DFT results

## rhombohedral BaYSe2 (R3m)
r2SCAN+rVV10 results
Drude plasma energy ħΩ_p: 3.39 eV
r.m.s. Fermi speed: 4.64 ×10⁵ m/s
product of electrical resistivity ρ and carrier mean free path λ: 21.5 ×10⁻¹⁶ Ω m²
minimum unscreened plasma frequency: 2.47 eV
largest intraband plasma frequency: 3.76 eV
electrical resistivity times electron mean free path (ρ·λ) for transport along the best axis: 18.1 ×10⁻¹⁶ Ω m²